DFT results

* PbAl2S4 (No. 66), at T = 300 K: r2SCAN median phonon group velocity (heat-carrying modes, minimum-κ direction) 1.0 km s⁻¹, median relaxation time of heat-carrying phonons along the lowest-κ direction 1.7 ps
* LaMnSbO (No. 129), at T = 600 K: r2SCAN median group velocity v_g of the heat carriers in the direction of maximum thermal conductivity 1.6 km s⁻¹, median lifetime of phonons carrying heat along the best-conducting direction 6.1 ps
* hollandite-type BaRu6O12, at T = 600 K: r2SCAN median group velocity v_g of the heat carriers in the direction of maximum thermal conductivity 1.9 km s⁻¹, median lifetime of phonons carrying heat along the best-conducting direction 3.0 ps
* CaMnSbO6 (No. 163), at T = 300 K: r2SCAN+U median group velocity v_g of the heat carriers in the direction of maximum thermal conductivity 2.5 km s⁻¹, median lifetime of phonons carrying heat along the best-conducting direction 7.6 ps
* Sr3BiN (P63/mmc), at 300 K: r2SCAN+rVV10 median phonon group velocity (heat-carrying modes, minimum-κ direction) 1.4 km s⁻¹, median relaxation time of heat-carrying phonons along the lowest-κ direction 13 ps
* MnVSbO6 (No. 60), at T = 600 K: r2SCAN+U median group velocity v_g of the heat carriers in the direction of maximum thermal conductivity 3.0 km s⁻¹, median lifetime of phonons carrying heat along the best-conducting direction 4.1 ps
* Ba2Cu(BO3)2 (No. 12), at T = 600 K: r2SCAN median phonon group velocity (heat-carrying modes, minimum-κ direction) 1.5 km s⁻¹, median relaxation time of heat-carrying phonons along the lowest-κ direction 2.9 ps
* HfZr2Se6 (No. 164), at T = 300 K: r2SCAN+rVV10 median phonon group velocity (heat-carrying modes, minimum-κ direction) 1.4 km s⁻¹, median relaxation time of heat-carrying phonons along the lowest-κ direction 45 ps